Simulation summary

1. Ba$_{3}$SrPd$_{2}$ (space group P$\bar{3}$m1), wavelength: 633, thickness: 200: PBEsol, for the best-conducting or the mean polarisation (remark: above a zero of ε1 at 1.00 eV that is too damped to count) lowest plasmon energy for the most conductive or the average polarisation 5.80 eV
2. Mg$_{2}$Zn$_{3}$Al (space group P6$_{3}$/mmc): r²SCAN, for the best-conducting or the mean polarisation lowest plasmon energy for the most conductive or the average polarisation 12.82 eV
3. Ba$_{2}$Ag$_{2}$I (space group R$\bar{3}$m): r²SCAN+rVV10, for the best-conducting or the mean polarisation lowest plasmon energy for the most conductive or the average polarisation 8.59 eV
4. ScZrN$_{2}$ (space group R$\bar{3}$m): r²SCAN, for the best-conducting or the mean polarisation lowest plasmon energy for the most conductive or the average polarisation 2.37 eV
5. Li$_{3}$MgAu$_{2}$In$_{2}$ (space group P$\bar{4}$m2): r²SCAN, for the best-conducting or the mean polarisation lowest plasmon energy for the most conductive or the average polarisation 2.47 eV
6. Hg$_{2}$CdSe (space group P4/mmm): r²SCAN+rVV10, for the best-conducting or the mean polarisation lowest plasmon energy for the most conductive or the average polarisation 10.76 eV
7. NbSe2 (space group Fd-3m): r²SCAN, for the best-conducting or the mean polarisation lowest plasmon energy for the most conductive or the average polarisation 20.63 eV
8. NaSb (space group P4/mmm): r²SCAN, for the best-conducting or the mean polarisation lowest plasmon energy for the most conductive or the average polarisation 3.67 eV